r2SCAN+rVV10 with HSE06 band edges run on BeS(100)/cubic ZnS(100) heterojunction, lattice match 2 finished: VBO (BeS relative to ZnS) = -0.437 eV, CBO (BeS relative to ZnS) = 0.237 eV
r2SCAN+rVV10 with HSE06 band edges run on Ba2PbO4(001)/cubic ZrO2(111) heterojunction finished: VBO (Ba2PbO4 relative to ZrO2) = 0.281 eV, CBO (Ba2PbO4 relative to ZrO2) = -2.31 eV
r2SCAN+rVV10 with HSE06 band edges run on CaMnO3(010)/Mg2Si(111) heterojunction finished: VBO (CaMnO3 relative to Mg2Si) = -1.77 eV, CBO (CaMnO3 relative to Mg2Si) = -0.398 eV
r2SCAN+rVV10 with HSE06 band edges run on BaZnF4(010)/WSe2(0001) heterojunction finished: VBO (BaZnF4 relative to WSe2) = -4.13 eV, CBO (BaZnF4 relative to WSe2) = 1.62 eV